DFT results

formula, symmetry, functional, result
Ca2Ni3IrP4, P-4m2, r²SCAN, density of states at the Fermi level with spin-orbit coupling 0.41 per eV per atom; binding energy per atom relative to free atoms (SOC included) 4.66 eV atom⁻¹
Ra2YbSnO6, Fm-3m, r²SCAN, density of states at the Fermi level with spin-orbit coupling 0.28 per eV per atom
SnGe2Te3, P-3m1, r²SCAN+rVV10, density of states at the Fermi level with spin-orbit coupling 0.002 per eV per atom
Ta2Mn3Fe, P63/mmc, r²SCAN, density of states at the Fermi level with spin-orbit coupling 0.73 per eV per atom; binding energy per atom relative to free atoms (SOC included) 4.97 eV atom⁻¹
Na3CuSb3, C2/m, r²SCAN+rVV10, density of states at the Fermi level with spin-orbit coupling 0.23 per eV per atom
HfMnRu2, Fm-3m, r²SCAN, density of states at the Fermi level with spin-orbit coupling 0.65 per eV per atom; binding energy per atom relative to free atoms (SOC included) 5.81 eV atom⁻¹
HfFe4Ir, F-43m, r²SCAN, density of states at the Fermi level with spin-orbit coupling 0.68 per eV per atom; binding energy per atom relative to free atoms (SOC included) 5.40 eV atom⁻¹
Pt4Cu3Sb, I4/mmm, r²SCAN, density of states at the Fermi level with spin-orbit coupling 0.31 per eV per atom
AsTeO5, C2/c, r²SCAN, density of states at the Fermi level with spin-orbit coupling 0.06 per eV per atom
Mg14NiBi, P-6m2, r²SCAN, density of states at the Fermi level with spin-orbit coupling 0.40 per eV per atom
V3W3Cr, P-1, r²SCAN, density of states at the Fermi level with spin-orbit coupling 0.70 per eV per atom; binding energy per atom relative to free atoms (SOC included) 5.74 eV atom⁻¹
TiV2Ir9, P4/mmm, r²SCAN, density of states at the Fermi level with spin-orbit coupling 0.48 per eV per atom; binding energy per atom relative to free atoms (SOC included) 6.58 eV atom⁻¹
ZnCo2Te4, Fd-3m, r²SCAN, density of states at the Fermi level with spin-orbit coupling 0.39 per eV per atom
Pt3CuAl2, P4/mmm, r²SCAN, density of states at the Fermi level with spin-orbit coupling 0.28 per eV per atom; binding energy per atom relative to free atoms (SOC included) 5.21 eV atom⁻¹
Sr2CaSbO6, P21/c, r²SCAN, density of states at the Fermi level with spin-orbit coupling 0.44 per eV per atom
Rb3U2TiS6, C2/m, r²SCAN+rVV10, density of states at the Fermi level with spin-orbit coupling 0.30 per eV per atom